Calculated properties

At the DFT (r2SCAN) level, CoFePr2Si6 [P4mm] shows a volume of 16.5 Å³/atom.
At the the study of a defect (r2SCAN+rVV10, against HSE06's band edges) level, Sb_Te in BeMgTe2 [I-42d] shows a defect's formation energy in mid-gap, under the growth that favours it of 0.85 eV.
According to DFT (r2SCAN), the (0001) surface of CuSe [R-3m] has a surface energy of 0.06 J/m2.
At the DFT (r2SCAN) level, C40 CrSi2 [P6222] shows a density of 5.17 g/cm³, an energy above competing phases of 21 meV/atom and a cohesive energy of 4.52 eV/atom. As measured, it has a density of 4910 kg/m³ (C40).